First-principles data

low-density a-InGaZnO4 model with ρ = 4.75 g·cm⁻³, O atom (bonded to 1 In, 1 Ga and 1 Zn; 1.68 Å from the defect) at interstitial H (charge +1; as a hydroxyl; nearest metals In at 2.5 Å, In at 2.5 Å, Zn at 2.6 Å, In at 2.7 Å and In at 2.7 Å) by DFT (r2SCAN) (remark: not checked against measurements; a learned potential made the glass; without the cell's charged background, about 0.2 eV higher per unit of positive charge; with the core hole its sign may differ) => initial-state O 1s binding-energy shift (relative to its element's mean in the defect-free film) 0.38 eV, initial-state O 1s binding-energy shift (relative to the same atom without the defect) 0.62 eV